Ag2Mg3Sr3 in Pnma, no. 62 / r2SCAN meta-GGA / field gradient Vzz (Ag): -4.20 ×10²¹ V/m² / field gradient's asymmetry (Ag): 0.92
IrO3 in R-3c, no. 167 / r2SCAN meta-GGA / elastic constant (C11): 267 GPa / elastic constant (C12): 16.3 GPa / elastic constant (C13): 94.7 GPa / elastic constant (C33): 243 GPa / elastic constant (C44): 132 GPa / elastic constant (C14): -62.0 GPa
Al6Dy2PtSi4 in R-3m, no. 166 / r2SCAN meta-GGA / interband ε2 (3 eV): 17 / interband ε2 (5 eV): 12
Ag12Ba2In7 in P-6, no. 174 / r2SCAN meta-GGA / resistivity times mean free path along worst axis: 36.4 ×10⁻¹⁶ Ω m²
CrMn2V8 in C2/m, no. 12 / r2SCAN meta-GGA / nearest neighbours (V–Cr): 2.50 Å / nearest neighbours (V–V): 2.52 Å / nearest neighbours (V–Mn): 2.53 Å
MnO6PaTi in C2/c, no. 15 / HSE06 hybrid DFT / sizes of the largest moments within atomic spheres (Mn): 3.39 μB
FeV4W in P4/mmm, no. 123 / r2SCAN meta-GGA / resistivity times mean free path along worst axis: 25.2 ×10⁻¹⁶ Ω m²
huntite-type B4Ga3O12Y / r2SCAN + spin-orbit coupling / valence spin splitting: 0.00 meV / conduction spin splitting: 0.00 meV
Ni2O8PtU in Cmmm, no. 65 / r2SCAN+U / states at the Fermi level: 0.15 per eV per atom
OPt in P42/mmc, no. 131 / r2SCAN meta-GGA / resistivity times mean free path along worst axis: 192 ×10⁻¹⁶ Ω m²
Br2Cl4Tl2Zr in C2/m, no. 12 / HSE06 hybrid DFT / calculated least direct gap: 4.11 eV / calculated band gap with spin-orbit coupling: 3.87 eV / calculated least direct gap with spin-orbit coupling: 4.06 eV
Br6CsPbSb in P312, no. 149 / r2SCAN+rVV10 / mean electron effective mass: 0.94 m_e
AlLa2Ni in R3m, no. 160 / r2SCAN meta-GGA / elastic constant (C11): 85.6 GPa / elastic constant (C12): 34.6 GPa / elastic constant (C13): 17.2 GPa / elastic constant (C33): 24.6 GPa / elastic constant (C44): 29.0 GPa / elastic constant (C14): 9.2 GPa
CoCuIn4Sc2 in Amm2, no. 38 / r2SCAN meta-GGA / shear modulus: 38.4 GPa / Young's modulus: 100 GPa / Poisson ratio: 0.30 / density: 7.23 g/cm³ / hydrostatic bulk modulus: 84.0 GPa / universal anisotropy index: 2.7
Cs2HSbSn in P21/m, no. 11 / r2SCAN+rVV10 / hole mass (at 13° from the normal to the ab plane): 0.38 m_e / hole mass (along b): 0.81 m_e / hole mass (at 13° from a): 3.6 m_e
Cl10K4Mg3 in I4/mmm, no. 139 / r2SCAN+rVV10 / nearest neighbours (Mg–Cl): 2.45 Å / nearest neighbours (K–Cl): 3.06 Å
ScCoNiZn in F-43m / r2SCAN meta-GGA / unscreened plasma energy of free electrons: 3.74 eV / lowest plasmon: 14.42 eV / plasmonic quality −ε1/ε2 at 633 nm: 0.20 / sunlight absorbed by an opaque piece: 41 % / daylight through a 10 nm film: 24 % / mean interband ε2 from 800 to 2500 nm: 37
As2Mn3 in C2/m, no. 12 / r2SCAN meta-GGA / largest spin moment within a sphere: 4.09 μB
Mg2ZnGa8 in P4/mmm / r2SCAN meta-GGA / volume: 18 Å³/atom
Ga3Ti4W in I4/mmm, no. 139 / r2SCAN meta-GGA / shear modulus: 52.0 GPa / Young's modulus: 140 GPa / Poisson ratio: 0.34 / density: 7.79 g/cm³ / hydrostatic bulk modulus: 147 GPa / universal anisotropy index: 5.2
NiAlON in P4/nmm / r2SCAN meta-GGA / volume: 10 Å³/atom
KP2PuS7 in P21/c, no. 14 / r2SCAN meta-GGA / formation energy: -1.0 eV/atom
CeGdO2S in P3m1 / HSE06 hybrid DFT / calculated least direct gap: 2.79 eV
Ga2Ni3Sc in P6/mmm, no. 191 / r2SCAN meta-GGA / wavelength (dip in reflectance): 460 nm / reflectance (dip in reflectance): 39 %